* ZnN2H6Se4 [P2_1, #4], CB electrons: HSE06 + SOC peak thermoelectric power factor per relaxation time at room temperature 11 ×10¹⁰ W/(m K² s), peak thermoelectric power factor per relaxation time at 600 K 22 ×10¹⁰ W/(m K² s), peak thermoelectric power factor per relaxation time at 900 K 36 ×10¹⁰ W/(m K² s)
* hexagonal DyH3, CB electrons: DFT-HSE06 peak thermoelectric power factor per relaxation time at room temperature 2.7 ×10¹⁰ W/(m K² s), peak thermoelectric power factor per relaxation time at 600 K 7.5 ×10¹⁰ W/(m K² s), peak thermoelectric power factor per relaxation time at 900 K 13 ×10¹⁰ W/(m K² s)
* MoMgO4 [I4_1/amd, #141], CB electrons: r²SCAN + SOC maximum S²σ/τ at room temperature for abs(S) ≥ 100 μV/K 6.8 ×10¹⁰ W/(m K² s)
* LiNa3P2O7 [C222_1, #20], CB electrons: r²SCAN + SOC peak thermoelectric power factor per relaxation time at room temperature 3.1 ×10¹⁰ W/(m K² s), peak thermoelectric power factor per relaxation time at 600 K 8.6 ×10¹⁰ W/(m K² s), peak thermoelectric power factor per relaxation time at 900 K 16 ×10¹⁰ W/(m K² s)
* ordered InAs0.875P0.125 [F-43m, #216], p-type transport: HSE06 + SOC peak thermoelectric power factor per relaxation time at room temperature 7.3 ×10¹⁰ W/(m K² s), peak thermoelectric power factor per relaxation time at 600 K 25 ×10¹⁰ W/(m K² s), peak thermoelectric power factor per relaxation time at 900 K 46 ×10¹⁰ W/(m K² s)
* Nb2Bi4O11 [P-1, #2], CB electrons: HSE06 + SOC peak thermoelectric power factor per relaxation time at room temperature 8.3 ×10¹⁰ W/(m K² s), peak thermoelectric power factor per relaxation time at 600 K 11 ×10¹⁰ W/(m K² s), peak thermoelectric power factor per relaxation time at 900 K 12 ×10¹⁰ W/(m K² s)
* SrN2O6 [Pa-3, #205], CB electrons: HSE06 + SOC (remark: The electrons are so heavy that they may hop rather than move in bands, which the calculation assumes) peak thermoelectric power factor per relaxation time at room temperature 6.8 ×10¹⁰ W/(m K² s), peak thermoelectric power factor per relaxation time at 600 K 5.4 ×10¹⁰ W/(m K² s), peak thermoelectric power factor per relaxation time at 900 K 4.8 ×10¹⁰ W/(m K² s)
* Bi4Ca3Ba2 [P2_1/c, #14], CB electrons: r²SCAN + SOC (remark: The undoped crystal's own electrons and holes change the coefficient by 10 μV/K or more up to 10¹⁸ per cm³ at 300 K, up to 10²⁰ at 600 K and up to 10²⁰ at 900 K, and the second set's often at heavier doping and lower temperature too. Those values, of which some even have their sign reversed, hang on the gap, and on giving electrons and holes the same relaxation time. r2SCAN usually makes a gap too narrow. HSE06 gives these bands a gap of 0.31 eV) peak thermoelectric power factor per relaxation time at room temperature 9.0 ×10¹⁰ W/(m K² s), peak thermoelectric power factor per relaxation time at 600 K 16 ×10¹⁰ W/(m K² s), peak thermoelectric power factor per relaxation time at 900 K 16 ×10¹⁰ W/(m K² s)